Calculations on BaOsF6 (R-3) with HSE yield an electronic part of the relative permittivity (ε_el) of 2.54, an index of refraction of 1.60, a linear birefringence of 0.045, a sub-bandgap reflectance of 0.053 and an electronic polarisability of 9.31 Å³ per formula unit.

With r²SCAN, we obtain for inverse spinel Mg2TiO4 (Imma) (remark: has imaginary modes) an electronic part of the relative permittivity (ε_el) of 3.87, an index of refraction of 1.97, a linear birefringence of 0.268, a sub-bandgap reflectance of 0.106, an electronic polarisability of 8.75 Å³ per formula unit and a highest polar LO phonon frequency of 802 1/cm. Experimentally, Mg2TiO4 (cubic, Fd-3m) has a refractive index of 1.959 (at 589 nm).

Calculations on CuC2O2N2H10Cl2 (P-1) with r2SCAN+rVV10 and HSE06 yield an electronic part of the relative permittivity (ε_el) of 2.86, a lattice contribution to the static dielectric constant of 1.99, an index of refraction of 1.69, a linear birefringence of 0.114, a sub-bandgap reflectance of 0.066 and an electronic polarisability of 15.9 Å³ per formula unit.

With r²SCAN, we obtain for BeSnAsP (Cc) an electronic part of the relative permittivity (ε_el) of 10.6, a lattice contribution to the static dielectric constant of 1.90, an index of refraction of 3.26, a linear birefringence of 0.131, a sub-bandgap reflectance of 0.282 and an electronic polarisability of 15.3 Å³ per formula unit.

Calculations on LiNbF6 (R-3) with r²SCAN yield an electronic part of the relative permittivity (ε_el) of 2.20, a lattice contribution to the static dielectric constant of 4.29, an index of refraction of 1.48, a linear birefringence of 0.002, a sub-bandgap reflectance of 0.038 and an electronic polarisability of 7.27 Å³ per formula unit.

Calculations on β-SrAl2O4 (P6_3) with r²SCAN yield an electronic part of the relative permittivity (ε_el) of 2.75, a lattice contribution to the static dielectric constant of 7.36, an index of refraction of 1.66, a linear birefringence of 0.011, a sub-bandgap reflectance of 0.062 and an electronic polarisability of 8.47 Å³ per formula unit. Experiment gives SrAl2O4 (P21) a refractive index of 1.649 (at 589 nm, least principal value).

With HSE, we obtain for AgInGeSe4 (I-4) an electronic part of the relative permittivity (ε_el) of 6.58, an index of refraction of 2.56, a linear birefringence of 0.019, a sub-bandgap reflectance of 0.193 and an electronic polarisability of 29.7 Å³ per formula unit.

With HSE, we obtain for Ca3CoIrO6 (C2/c) an electronic part of the relative permittivity (ε_el) of 4.58, an index of refraction of 2.14, a linear birefringence of 0.311, a sub-bandgap reflectance of 0.132 and an electronic polarisability of 17.2 Å³ per formula unit.